Computed values

crystal, symmetry, method, result
Cu4Ni, "I4/mmm, #139", PET-OMat-S (machine-learned potential), second-order elastic constant C44 90.95 GPa; Poisson's ratio (Voigt–Reuss–Hill average) 0.336; polycrystalline longitudinal sound velocity 5.068 km/s; polycrystalline transverse sound velocity 2.521 km/s; θ_D from the mean sound velocity 372.8 K
GaPt2YSi, "P4/nmm, #129", PET-OMAD-S (machine-learned potential), second-order elastic constant C44 58.28 GPa; Poisson's ratio (Voigt–Reuss–Hill average) 0.405; polycrystalline longitudinal sound velocity 3.997 km/s; polycrystalline transverse sound velocity 1.598 km/s; θ_D from the mean sound velocity 208.3 K
Al4NiLa2Ge2, "I4/mmm, #139", PET-OMat-S (machine-learned potential), second-order elastic constant C44 43.68 GPa; Poisson's ratio (Voigt–Reuss–Hill average) 0.212; polycrystalline longitudinal sound velocity 5.117 km/s; polycrystalline transverse sound velocity 3.094 km/s; θ_D from the mean sound velocity 372.4 K
Al7Ni2Ru5, "P4/mmm, #123", PET-OMat-S (machine-learned potential), second-order elastic constant C44 111.0 GPa; Poisson's ratio (Voigt–Reuss–Hill average) 0.273
MgCa2BaSi2O8, "P-3, #147", DFT (PBEsol), second-order elastic constant C44 63.32 GPa; Poisson's ratio (Voigt–Reuss–Hill average) 0.262; polycrystalline longitudinal sound velocity 6.885 km/s; polycrystalline transverse sound velocity 3.908 km/s; θ_D from the mean sound velocity 560.5 K
FeCr3, "R-3m, #166", MEAM (force field), second-order elastic constant C44 87.48 GPa; Poisson's ratio (Voigt–Reuss–Hill average) 0.288; polycrystalline longitudinal sound velocity 6.674 km/s; polycrystalline transverse sound velocity 3.642 km/s; θ_D from the mean sound velocity 530.3 K
Au2Cu3, R-3m, PET-MAD-S 1.6 (machine-learned potential), second-order elastic constant C44 23.02 GPa; Poisson's ratio (Voigt–Reuss–Hill average) 0.368; polycrystalline longitudinal sound velocity 3.534 km/s; polycrystalline transverse sound velocity 1.613 km/s; θ_D from the mean sound velocity 220.3 K
Ir4Sc2Mg2B, "I4/mmm, #139", SevenNet-0 (machine-learned potential), second-order elastic constant C44 17.77 GPa; Poisson's ratio (Voigt–Reuss–Hill average) 0.404; polycrystalline longitudinal sound velocity 4.461 km/s; polycrystalline transverse sound velocity 1.788 km/s; θ_D from the mean sound velocity 243.7 K
Fe3Co2, I4/mmm, EAM (force field), second-order elastic constant C44 127.0 GPa; Poisson's ratio (Voigt–Reuss–Hill average) 0.329; polycrystalline longitudinal sound velocity 5.796 km/s; polycrystalline transverse sound velocity 2.927 km/s; θ_D from the mean sound velocity 433.7 K
La2RhPt3Si4, P-4m2, DFT (PBEsol), second-order elastic constant C44 83.82 GPa; Poisson's ratio (Voigt–Reuss–Hill average) 0.362
GaHgTeI, "P3m1, #156", PET-OMat-S+D3(BJ) (machine-learned potential), second-order elastic constant C44 9.36 GPa; Poisson's ratio (Voigt–Reuss–Hill average) 0.263
CrSrO4, "I4_1/a, #88", MACE-MPA-0 (machine-learned potential), second-order elastic constant C44 32.25 GPa; Poisson's ratio (Voigt–Reuss–Hill average) 0.311; polycrystalline longitudinal sound velocity 5.137 km/s; polycrystalline transverse sound velocity 2.689 km/s; θ_D from the mean sound velocity 368.0 K